crystal, space group, theory, maximum local moment m_max [Bohr magnetons], magnetic polarization J [T], magnitude of the spin polarisation P at the Fermi energy [%], energy advantage of parallel spin alignment over the best alternative arrangement [meV per magnetic atom]
GaFeNbLi, F-43m, r2SCAN meta-GGA, 1.73, 0.22, 100, 6